First-principles data

Formula & Case & Method & Remark & Result \\
\hline
otherwise H-passivated (111) surface of Si & band of the bend of SiH bonded to three Si (6 modes per cell) at the reacting site after the step SiH2Cl2(g) → SiHCl2* + H* (at two neighbouring top atoms (bare Si and bare Si)), 1.2 nm² cell & rev-vdW-DF2 & the product may have lower forms & mean harmonic wavenumber weighted by IR intensity 605 cm^-1 \\
α-cristobalite SiO$_2$(101) with a single-silanol density of 4.9 nm⁻² & band of the rock of CH3 bonded to N (the 3rd highest in wavenumber of 3 such; 4 modes per cell) at the reacting site before the step O-Hf(C5H5)(NMe2)2* → O-HfH(C5H5)(NMe2)* + MeN=CH2 (earlier: HfCp(NMe2)3 binds at O-H and loses NMe2 as HNMe2), 1.6 nm² cell & r²SCAN+rVV10 & such values missed their lab check in r2SCAN+rVV10 & mean harmonic wavenumber weighted by IR intensity 1079 cm^-1; harmonic freq. (deuterated, H → D) 826 cm^-1 \\
β-Si3N4(0001) with 6.0 NH2 and 6.0 NH per nm² & band of the N-N stretch of NH2 bonded to N (mixed with the skeletal bend at Mo bonded to four F and two N; one mode per cell) at the reacting site after the step N-MoF5* + N2H4 → N-MoF4(NHNH2)* + HF (earlier: MoF6 binds at N-H and loses F as HF; one surface proton had also moved), 1.5 nm² cell & rev-vdW-DF2 & such values missed their lab check in r2SCAN+rVV10; the product may have lower forms & harmonic normal-mode frequency 1173 cm^-1 \\